Computed values

Q: What does r²SCAN+rVV10 give for HfMoS3Te [P3m1] (-0.8% biaxial strain in the (0001) plane)?
A: The lowest zone-centre optic mode frequency (negative when imaginary) is 23.19 cm⁻¹.